Within RPBE, a Ga dangling bond (backed by three N) near the interface of Si3N4 on the polar faces of GaN (0.6 Å into the GaN from interface 1, the Ga face, (0001), of GaN against Si3N4, total charge 0, reaction: Ga• + HF → Ga-F + H) (remark: one path at one site in one model; the released atom ends up bonded, not free; an end point may not be fully relaxed; more than one step, with one saddle converged; not checked against measurements) is found to have a transition-state energy, E_TS, with the bare neutral dangling bond and HF in the gas phase as the energy zero of 1.43 eV.